{"compound": "tetragonal Li2MgTiO4", "space_group": "I-4", "method": "DFT (r2SCAN)", "electronic dielectric constant": 3.09, "minimum optical phonon frequency at q = 0 [1/cm]": 253, "frequency of the highest optical mode at the Γ point (LO–TO splitting included) [1/cm]": 842}